Computed values

Within PBEsol ΔSCF on r²SCAN+rVV10 geometries, a surface Mg atom (bonded to 5 O, and to F of the adsorbate; 2.2 Å below the adsorbate-free surface's top heavy atom) beside reacted CF2 (split into CO (with O from the slab, on Mg) and 2 × F (on Mg)) on clean MgO(100) (coverage 0.71 per nm²) (remark: its lab check passed, but had no case like this; its calibration, in a metal, may not carry over; other products may be lower) is found to have a core-level Mg 2p3/2 binding energy (from the vacuum level of the adsorbate-free surface, calibrated to one measured line) of 53.31 eV.